Calculated properties

1. Ruddlesden-Popper phase Sr4Ti3O10, (001) film at -3% biaxial strain, space group Cmce: HSE06 on r2SCAN+rVV10 geometries (remark: not checked against measurements; the Ruddlesden-Popper cell can't hold tilts that may lower it) calculated band gap 3.78 eV
2. layered hexagonal phase of GaN with a lutetium cation fraction of 16.7%, constrained to stay flat, clamped to the wurtzite phase's (0001) plane at -3% biaxial strain, one quasi-random Ga40Lu8N48 cell: LDA (remark: the same calculation in HSE06 missed its lab check) calculated band gap (counting any defect levels) 1.42 eV